DFT results

OH-terminated a-SiO2, 4.1 OH/nm², etch step (*O)2SiF2 + HF(g) + NH3(g) → (*O)SiF3 + *OH + NH3(g) (HF breaking the Si-O back bond, with NH3 as the proton's relay; once the site has reacted with 1 HF), initial first coordination shell of one Si: F at 1.57, 1.57 Å and O at 1.61, 1.61 Å, in-plane cell area 1.45 nm² by r²SCAN+rVV10 (remark: not checked against measurements; a proton is already shared or passed in the adsorbed state; one patch of a glass that a learned potential made; one site of one small amorphous model; the surface is metastable, as it has a lower form) -> pre-reaction coadsorption energy of both molecules, negative when bound -1.68 eV
β-Si3N4(0001) with a mixed termination of 6.0 NH2 nm⁻² and 6.0 NH nm⁻², etch step (*N)2(*NH)Si(OH) + H2O(g) + NH3(g) → (*N)(*NH)Si(OH)2 + *NH + NH3(g) (H2O breaking the Si-N back bond (to *N), with NH3 as the proton's relay), cell area 1.50 nm² by HSE06-D3(BJ)//r²SCAN+rVV10 (remark: not checked against measurements) -> ΔE_ads of the co-adsorbed reactant pair (negative if favorable) -0.93 eV, reaction energy from separated reactants to separated products 1.00 eV, rxn energy (sep. reactants → sep. products, best site found) 0.20 eV, energy of reaction from infinitely separated reactants to surface-bound products prior to desorption 0.69 eV